First-principles data

- monoclinic Bi₂OSr₄ (P2₁/m): r2SCAN + spin-orbit coupling r2SCAN gap with the coupling 0.17 eV
- trigonal BaF₆GaRb (P-31c): r2SCAN + spin-orbit coupling r2SCAN gap with the coupling 6.72 eV
- orthorhombic O₃SeSr (Pnma): r2SCAN + spin-orbit coupling r2SCAN gap with the coupling 4.39 eV
- monoclinic CaO₄SiSr (P2₁/m): r2SCAN + spin-orbit coupling r2SCAN gap with the coupling 5.36 eV
- Na3O(OH) (Ima2): r2SCAN + spin-orbit coupling r2SCAN gap with the coupling 1.86 eV
- triclinic C₅H₅NICl (P-1): r2SCAN + spin-orbit coupling r2SCAN gap with the coupling 1.98 eV
- Rb2NiWS4 (Fddd): r2SCAN + spin-orbit coupling r2SCAN gap with the coupling 0.85 eV
- C8H7F3O (P212121): r2SCAN + spin-orbit coupling r2SCAN gap with the coupling 4.42 eV